DFT results

a-InGaZnO4 (cooling rate 270 K/ps), O atom (bonded to 3 In and 1 Zn; 3.04 Å from the defect) at an O vacancy holding two H (charge 0; as two H on metals; the missing O was bonded to 2 In, 1 Ga and 1 Zn; nearest metals Ga at 1.8 Å, In at 2.2 Å, In at 2.3 Å, Zn at 2.3 Å and In at 3.6 Å) | LAK on r2SCAN geometries (remark: such values missed their lab check; a learned potential made the glass) | ¹⁷O QCC (C_Q) 3.26 MHz
amorphous In-Ga-Zn oxide (In:Ga:Zn = 4:1:1), O atom (bonded to 2 In and 1 Ga; 2.47 Å from the defect) at an O vacancy holding one H (charge +1; as H on metal; the missing O was bonded to 3 In and 1 Ga; nearest metals In at 2.2 Å, In at 2.2 Å, In at 2.3 Å, Ga at 2.4 Å and In at 3.1 Å) | r²SCAN (remark: such values missed their lab check; a learned potential made the glass) | ¹⁷O QCC (C_Q) 5.64 MHz | asymmetry parameter of the nuclear quadrupole interaction 0.42
a-In–Ga–Zn–O with cation ratio In:Ga:Zn = 3:1:2, O atom (bonded to 1 In and 2 Ga at 1.84 to 2.18 Å), defect-free, quenched sample 3 | r²SCAN (remark: such values missed their lab check; a learned potential made the glass) | ¹⁷O QCC (C_Q) 5.01 MHz | asymmetry parameter of the nuclear quadrupole interaction 0.62